* Ti2PdZn (space group I4/mmm, #139), substitutional zirconium on the titanium site, 1 in 18: r2SCAN electronic DOS in a window of about ±0.4 eV centered on the Fermi energy 1.079 states/eV per atom
* YHfP2 (space group R-3m, #166), (11-20)-oriented surface, 3.8 Å film: PBEsol surface formation energy 1.5 J m⁻²
* SrY4In5 (space group P4/mmm, #123), (110)-oriented surface, 10.6 Å film: HSE06 workfunction 3.5 eV
* V2Cr2GaSe8 (space group Imm2, #44), (110)-oriented surface, 15.1 Å film: HSE06 largest atomic spin magnetic moment 3.100 Bohr magnetons
* CaY2Se4 (space group Imma, #74), (110)-oriented surface, 5.8 Å film: HSE06 surface formation energy 0.4 J m⁻²
* Sc4BBrCl4 (space group C2/m, #12): PBEsol enthalpy of formation -1.7 eV atom⁻¹
* Ti2VSi2Ge (space group Cmmm, #65), (010)-oriented surface, 6.4 Å film: optB88-vdW (remark: doubtful: it includes the strain energy of another functional's geometry) surface formation energy 1.2 J m⁻²
* AlCu (space group P21/m, #11), (010)-oriented surface, 6.0 Å film: vdW-DF-C09 surface formation energy 1.8 J m⁻²
* Al2SbBi, (110)-oriented film, about 9 Å thick, with P for the outermost Bi: HLE17 theoretical energy band gap 1.3 eV
* Ni7Cu3 (space group C2/m, #12), (110)-oriented surface, 10.1 Å film: r2SCAN electronic DOS in a window of about ±0.2 eV centered on the Fermi energy 0.889 states/eV per atom, degree of spin polarisation around E_F -61.86 %, largest atomic spin magnetic moment 0.844 Bohr magnetons
* In2MnHf2S6 (space group C2/m, #12): mBEEF largest atomic spin magnetic moment 4.418 Bohr magnetons
* Zr2TiAu (space group P4/mmm, #123), (110)-oriented surface, 4.4 Å film: BEEF-vdW electronic DOS in a window of about ±0.2 eV centered on the Fermi energy 1.511 states/eV per atom
* RbAgC2 (space group P4/mmm, #123): PBEsol VRH shear modulus G 14.57 GPa, Young's modulus (Voigt–Reuss–Hill average) 37.72 GPa, elastic stiffness constant C11 26.13 GPa, elastic stiffness constant C12 14.76 GPa, elastic stiffness constant C13 1.41 GPa, elastic stiffness constant C33 289.3 GPa
* Si5C (space group Cmc21, #36), substitutional germanium on the carbon site, 1 in 6: r2SCAN substitutional energy -1.1 eV
* orthorhombic silicon diselenide (space group Ibam, #72), substitutional indium on the silicon site, 1 in 16: HSE06+D3(BJ) theoretical max. energy gap near E_F 2.451 eV, theoretical electronic gap between occupied and empty levels 0.000 eV [experimental value: undoped SiSe2 (phase not stated): band gap = 2.4 eV]
* Cu2C3S3 (space group P-1, #2), substitutional platinum on the sulfur site (site 2 of 3), 1 in 12: r2SCAN-L electronic DOS in a window of about ±0.4 eV centered on the Fermi energy 0.258 states/eV per atom
* MgZrPtPd (space group F-43m, #216), (110)-oriented surface, 6.9 Å film: HSE06 theoretical energy band gap 0.0 eV
* Sc3Rh2, (0001)-oriented film, about 11 Å thick: PBEsol+DMFT theoretical energy band gap 0.0 eV
* La2Ru4AlIn3B2 (space group I4mm, #107): PBEsol electronic DOS in a window of about ±0.4 eV centered on the Fermi energy 0.424 states/eV per atom, E_mix (ref. LaRu2Al2B and LaRu2In2B, both P4/mmm) -1.541 meV per atom
* GdCr2Si2 (space group I4/mmm, #139), (100)-oriented surface, 5.7 Å film: r2SCAN magnetic moment per atom 3.0 μ_B/atom
* iron chromium sulfide (space group C2/m, #12), (001)-oriented surface, 5.1 Å film: PBEsol surface formation energy 1.6 J m⁻²
* LaCu10In (space group Pmmm, #47): optPBE-vdW electronic DOS in a window of about ±0.4 eV centered on the Fermi energy 0.411 states/eV per atom
* La2Pt3HfGe4 (space group C222, #21), substitutional arsenic on the germanium site (site 1 of 3), 1 in 12: HSE06 electronic DOS in a window of about ±0.4 eV centered on the Fermi energy 0.282 states/eV per atom
* Sc2RhPd (space group P4/mmm): HSE06 (remark: doubtful: it includes the strain energy of another functional's geometry) enthalpy of formation -1.1 eV atom⁻¹
* Mg3ScZr2 (space group C2/m, #12), neutral missing magnesium atom (next to 6 Mg, 4 Sc and 2 Zr), 36-atom cell, from the pure elements: PBEsol formation enthalpy 1.6 eV
* HfSSe (space group C2/m), sheet, 5 layers: vdW-DF-cx theoretical direct gap E_g,dir 0.708 eV
* CdHgZnSe3 (space group Cm, #8): r2SCAN reciprocal of the direction-averaged inverse hole effective mass 0.161 mₑ
* Ti4CuZn (space group P4/mmm, #123), (110)-oriented surface, 8.2 Å film: HSE06 theoretical energy band gap 0.0 eV
* Pb3SnSe2Te2 (space group P4mm, #99), substitutional indium on the tin site, 1 in 4: LDA (remark: doubtful: it includes the strain energy of another functional's geometry) substitutional energy 0.2 eV
* NbCr6Sn3Ge3 (space group P3m1, #156): TM theoretical energy band gap 0.0 eV
* ScNb2B4 (space group Immm, #71), (010)-oriented surface, 6.7 Å film: HSE06 (remark: doubtful: it includes the strain energy of another functional's geometry) surface formation energy 4.1 J m⁻²
* Sr2CdAs2 (space group Cmc21, #36), (100)-oriented surface, 8.8 Å film: LDA (remark: doubtful: it includes the strain energy of another functional's geometry) surface formation energy 1.0 J m⁻²